Within r2SCAN+rVV10, the etch step (*Si)2SiBr2 + HBr(g) → (*Si)SiBr3 + *SiH (HBr breaking the Si-Si back bond; once the site has reacted with 1 Br2) on Br-terminated Si(100)-(2×1), one Br per dimer atom (surface area of 1.18 nm² per cell) (remark: includes the strain of a crowded layer; one ligand starts as a bridge to another atom; other bonds change too; the saddle covers only a later part of the step) is found to have a Si-Br distance at the transition state (a bond that the reaction forms) of 3.44 Å, a Si-H distance at the transition state (a bond that the reaction forms) of 1.65 Å, a Br-H distance at the transition state (a bond that the reaction breaks) of 1.92 Å, a Si-Si distance at the transition state (a bond that the reaction breaks) of 2.68 Å and a lower bound on the transition state's imaginary frequency of 478 cm-1.